First-principles data

Within HSE06, the (110) surface of C12H16AgBF4N4O2 (space group P-4) (ending in H (out of HF) over N, C, CH and H2N, from the bulk band edges) is found to have a VBM depth below vacuum of 7.6 eV.
Within HSE06, a random solid solution of Sc$_{2}$S$_{1.5}$Se$_{1.5}$ (space group Fddd, orthorhombic) is found to have a theoretical band-gap energy of 1.6 eV.
Within r2SCAN, the (001) surface of LuNiO3 (space group P21/c) (ending in half a plane of O over LuO, from the bulk band edges) is found to have a VBM depth below vacuum of 5.9 eV.
Within r2SCAN with HSE06 band edges, a Cl-for-O substitution in monoclinic CsSi(P$_{2}$O$_{7}$)F (space group P2$_{1}$, monoclinic) (2a site, fractional coordinates 0.3, 0.39, 0.41, growth limit where the defect forms most readily) (remark: further charges may be stable) is found to have an E$_{form}$ (E$_{F}$ at midgap) of 1.42 eV.
A Se-for-As substitution in monoclinic Ba$_{3}$As$_{2}$P$_{4}$O$_{16}$ (space group C2/c, monoclinic) (growth conditions most conducive to defect formation) was studied in r2SCAN with HSE06 band edges (remark: further charges may be stable), where its formation energy (charge +1, Fermi level at VBM) equals -1.05 eV, its formation energy (charge 0, Fermi level at VBM) equals 1.61 eV and its formation energy (charge -1, Fermi level at VBM) equals 4.23 eV.
The (110) surface of In2TeS2 (space group I41md) (ending in In over half a plane of S and Te, from the bulk band edges) was studied in HSE06, where its VBM depth below vacuum equals 6.1 eV.
Within r2SCAN, tetragonal La$_{2}$IrIn$_{8}$(1 1 3) (space group P4/mmm, tetragonal) (terminated by 2 In over LaIn) is found to have a WF of 3.8 eV.
Within r2SCAN+rVV10, monoclinic CdZn$_{2}$Se$_{3}$(1 0 1) (space group Cc, monoclinic) (terminated by Se over CdZn$_{2}$Se, from the bulk band edges) is found to have a CBM depth below vacuum of 4.4 eV.
Within PBE0, a defect pair of a Zr-for-Y substitution and a Hf-for-Y substitution in cubic yttrium oxide is found to have a binding energy (energy released on pairing) for (Hf$_{\mathrm{Y}}$-Zr$_{\mathrm{Y}}$)$^{2+}$ formed from Hf$_{\mathrm{Y}}^{+}$ + Zr$_{\mathrm{Y}}^{+}$ of -0.30 eV, a binding energy (energy released on pairing) for (Hf$_{\mathrm{Y}}$-Zr$_{\mathrm{Y}}$)$^{+}$ formed from Hf$_{\mathrm{Y}}^{+}$ + Zr$_{\mathrm{Y}}^{0}$ of 0.01 eV, a binding energy (energy released on pairing) for (Hf$_{\mathrm{Y}}$-Zr$_{\mathrm{Y}}$)$^{0}$ formed from Hf$_{\mathrm{Y}}^{0}$ + Zr$_{\mathrm{Y}}^{0}$ of 0.26 eV and a binding energy (energy released on pairing) for (Hf$_{\mathrm{Y}}$-Zr$_{\mathrm{Y}}$)$^{-}$ formed from Hf$_{\mathrm{Y}}^{0}$ + Zr$_{\mathrm{Y}}^{-}$ of 0.14 eV.
A Cl-for-Se substitution in trigonal TlPt$_{2}$Se$_{3}$ (space group P-3m1, trigonal) (growth conditions most conducive to defect formation) was studied in r2SCAN with HSE06 band edges, where its formation energy (charge +1, Fermi level at VBM) equals 0.84 eV, its formation energy (charge 0, Fermi level at VBM) equals 1.35 eV and its formation energy (charge -1, Fermi level at VBM) equals 2.21 eV.
A (0 0 1)-oriented surface of anorpiment (arsenic trisulfide) (space group P-1, triclinic) (terminated by S over As, S, As, S and S, from the bulk band edges) was studied in r2SCAN+rVV10, where its CBM depth below vacuum equals 3.7 eV.
Within r2SCAN with HSE06 band edges, a C-for-As substitution in tetragonal Ca$_{4}$AsPO (space group I4mm, tetragonal) is found to have a ZPL energy for electron capture by the 0 charge state of 1.11 eV, a Franck–Condon shift for electron capture at charge 0 of 0.44 eV, a mean phonon energy ħω for electron capture at q = 0 of 32 meV, a lower limit of the Huang-Rhys parameter for electron capture at q = 0 of 13.6, a classical barrier for nonradiative electron capture in the 0 charge state of 0.26 eV and a PL peak position for radiative electron capture by the 0 charge state of 0.67 eV.